Calculated properties

Compound	Space group	Method	Result
Ta2VC2	R-3m	r2SCAN+rVV10	crystallographic density Dx 12.29 g/cm³; formation energy ΔEcp relative to the most competing phases 64 meV/atom; cohesive energy 8.05 eV/atom; electronic DOS g(EF) 0.32 per eV per atom
La2Al3GeH2	P1	r2SCAN	crystallographic density Dx 4.89 g/cm³; formation energy ΔEcp relative to the most competing phases 31 meV/atom; cohesive energy 3.98 eV/atom; electronic DOS g(EF) 0.37 per eV per atom
NaRh2O3(OH)	P21/m, no. 11	r2SCAN	crystallographic density Dx 6.10 g/cm³; cohesive energy 4.37 eV/atom
Sc4OsC5	Pmmm	r2SCAN	crystallographic density Dx 5.86 g/cm³; cohesive energy 6.59 eV/atom; electronic DOS g(EF) 0.45 per eV per atom